Simulation summary

Calculations on the point defect Si_B in hexagonal BN (at the measured lattice, charge 0, spin 1/2, about C3v symmetry, nucleus: N with 3 B at 1.45 Å, 3.8 Å from the atom with the most spin, mean of 6 alike) with r2SCAN on HSE06 geometries (remark: in a test radical the isotropic part was over 25% off the all-electron value) yield an isotropic part of the nitrogen-14 hyperfine tensor of 0.75 MHz and a nitrogen-14 anisotropic hyperfine parameter (A∥ − a)/2 of 0.18 MHz.
Calculations on the Zn_Ga–Zn_Ga complex in hexagonal GaN (charge -1, spin 1/2, about Cs symmetry, nucleus: N with 3 Ga at 1.92 to 1.93 Å and 1 Zn at 2.02 Å, 3.21 Å from the atom with the most spin, mean of 2 alike) with PBEsol on HSE06 geometries yield an isotropic part of the nitrogen-14 hyperfine tensor of 6.70 MHz, a nitrogen-14 anisotropic hyperfine parameter (A∥ − a)/2 of 5.01 MHz and a ∫(ρ↑ − ρ↓) dV over the atom's Voronoi cell of 0.101 electrons.